Computed values

Formula  Symmetry  Functional  Hill shear modulus [GPa]  Hill Young's modulus E_H [GPa]  Poisson's ratio (Hill)  Polycrystalline longitudinal sound velocity [km s⁻¹]  Aggregate shear-wave velocity V_S [km s⁻¹]  Debye temperature from elastic constants [K]
AuSbS₂  P-1  PET-MAD-S 1.6 (machine-learned potential)  12.60  31.52  0.251  2.550  1.470  161.5